monoclinic Zr2Ta2NbNi (C2/m) by PET-OMat-S (machine-learned potential) → K0 143 GPa
rhombohedral CdSc2SnO6 (R3), under uniaxial strain of -0.5% in the [0001] direction by r2SCANh → calculated smallest valence-to-conduction band gap at the same k-point 4.136 eV, median optical transition energy 9.276 eV
monoclinic C6H8As2 (P2_1/c) by r2SCAN+D3(BJ) → minimum first-shell distance around H 1.090 angstrom, longest H bond length in the first coordination shell 1.094 angstrom
orthorhombic Fe7Pt (Pmmm) by DFT (PBEsol) → magnetization M 2.3 Bohr magnetons per atom
tetragonal CuAgAs2N4 (I-4) by SOGGA → V/N 12 Å³ per atom
LuHfZr2N4 (P2/m) by DFT (r2SCAN) → θD from elastic constants 588.6 K
Ti3AuIn2 (P4/mmm), +3% biaxial strain in the (001) plane by hybrid DFT (HSE06) → density of states within about 0.2 eV of the Fermi energy 0.554 states/eV per atom
YGaN2 (R-3m) by r2SCAN0 → calculated energy band gap 3.6 eV
C2HCl5 (Pnma), +1.6% uniaxial strain along [001] by r2SCAN+D3(BJ) → V/N 21 Å³ per atom
MoCoSi (P4/nmm) by hybrid DFT (HSE06) (remark: without LO-TO splitting) → highest Γ-point phonon frequency 464 1/cm
1T-hafnium(IV) selenide by optB88-vdW → K0 35 GPa
orthorhombic Sc3Ga2Al3P8 (Cmm2) by DFT-LDA → hole effective mass (harmonic mean over directions) 1.490 m₀
orthorhombic AuNCO (Cmcm), at 8 GPa by r2SCAN+D3(BJ) (remark: doubtful) → average electron effective mass 0.18 m₀
tetragonal Yb2PdPtSb2 (P-4m2) by AM05 (remark: doubtful: it includes the strain energy of another functional's geometry) → formation energy from the elements -0.9 eV/atom
rhombohedral Ga4SSeTe4 (R3m) by r2SCAN+rVV10 → density of states within about 0.2 eV of the Fermi energy 0.311 states/eV per atom
tetragonal Ni4S (I-42m), using the Pd4S cell parameters by hybrid DFT (HSE06) → magnetization M 0.5 Bohr magnetons per atom
ScZrFeGe2 (C2/m) by DFT (PBEsol) → frequency of the lowest Γ-point optical mode (negative values denote imaginary frequencies) 96.79 1/cm
VFeCoNi (Pmmm) by MACE-MPA-0 (machine-learned potential) → V/N 11 Å³ per atom
Hf2TiNi4Ge4 (Immm) by hybrid DFT (HSE06) → V/N 14 Å³ per atom
rhombohedral Ga2Al3P5 (R3m), under uniaxial strain of +3.6% in the [11-20] direction by DFT-LDA → calculated energy band gap 1.2 eV
tetragonal CuNi5Mn2 (I4/mmm) by DFT (r2SCAN) → ρ 8.567 g/cc, mean nearest-neighbor separation 2.511 angstrom, lattice constant a 5.075 angstrom, c 7.028 angstrom, mean distance between the manganese site and the 12 closest atoms 2.520 angstrom
rhombohedral COS (carbonyl sulphide) (R3m) by r2SCAN+rVV10 → average electron effective mass 1.54 m₀
rhombohedral GaAl3BAs5 (R3m) by vdW-DF → calculated smallest valence-to-conduction band gap at the same k-point 0.433 eV
orthorhombic Ag2MnGaSe4 (Ama2) by DFT (r2SCAN) → density of states within about 0.4 eV of the Fermi energy 0.385 states/eV per atom, spin polarisation near the Fermi level 38.84 %, maximum site-projected spin moment 4.233 μB